Calculations on the gas-phase dissociative ionization e⁻ + In(SiH3) → In⁺ + SiH3 + 2 e⁻ with CCSD(T)//ωB97X-D3(BJ) (remark: not checked against measurements) yield a thermodynamic threshold (T = 0 K) of 7.77 eV.
With r2SCAN-D4//ωB97X-D3(BJ), we obtain for the gas-phase ion-pair formation e⁻ + GaF3(NHMe2) → GaF2(NHMe2)⁺ + F⁻ + e⁻ (remark: not checked against measurements) a thermodynamic threshold (T = 0 K) of 9.22 eV.
Calculations on the gas-phase dissociative electron attachment e⁻ + SiPhCl2 → SiPhCl⁻ + Cl with B2GP-PLYP-D3(BJ)//ωB97X-D3(BJ) (remark: not checked against measurements) yield a thermodynamic threshold (T = 0 K) of 2.13 eV.
With ωB97M-V//ωB97X-D3(BJ), we obtain for the gas-phase dissociative ionization e⁻ + Zn(nPr) → Zn + nPr⁺ (rearranged) + 2 e⁻ (remark: not checked against measurements) a thermodynamic threshold (T = 0 K) of 7.54 eV.
With r2SCAN-D4//ωB97X-D3(BJ), we obtain for the gas-phase dissociative ionization e⁻ + GaMe3(NHMe2) → GaMe2(NHMe2) + CH3⁺ + 2 e⁻ (remark: not checked against measurements) a thermodynamic threshold (T = 0 K) of 13.24 eV.
With CCSD(T)//ωB97X-D3(BJ), we obtain for the gas-phase dissociative ionization e⁻ + Si(NMe2)(OMe)2 → Si(OMe)2⁺ + NMe2 + 2 e⁻ (remark: not checked against measurements) a thermodynamic threshold (T = 0 K) of 10.56 eV.
With B2GP-PLYP-D3(BJ)//ωB97X-D3(BJ), we obtain for Ir(CO)2⁻ formation by electron attachment to gas-phase IrF(CO)2 with loss of a neutral fluorine atom (remark: not checked against measurements) a thermodynamic threshold (T = 0 K) of 2.36 eV.
With PBE0-D3(BJ)//ωB97X-D3(BJ), we obtain for the gas-phase electron-impact dissociative ionization GeF3(NH2) + e⁻ → NH2⁺ + GeF3 + 2e⁻ (remark: not checked against measurements) a thermodynamic threshold (T = 0 K) of 14.83 eV.
With ωB97M-V//ωB97X-D3(BJ), we obtain for SnHBr2⁻ formation by electron attachment to gas-phase SnH2Br2 with loss of a neutral hydrogen atom (remark: not checked against measurements) a thermodynamic threshold (T = 0 K) of -0.31 eV.
With PBE0-D3(BJ)//ωB97X-D3(BJ), we obtain for the gas-phase dissociative electron attachment e⁻ + CoCl2(NMe3) → CoCl(NMe3)⁻ + Cl (remark: not checked against measurements) a thermodynamic threshold (T = 0 K) of 3.99 eV.
Calculations on dissociative electron capture by InH2(NiPr2) in the gas phase giving InH2 + NiPr2⁻ with r2SCAN-D4//ωB97X-D3(BJ) (remark: not checked against measurements) yield a thermodynamic threshold (T = 0 K) of 1.76 eV.
Calculations on the gas-phase ion-pair formation e⁻ + SnMe2(iPr) → SnMe(iPr)⁺ + CH3⁻ + e⁻ with PBE0-D3(BJ)//ωB97X-D3(BJ) (remark: not checked against measurements) yield a thermodynamic threshold (T = 0 K) of 8.98 eV.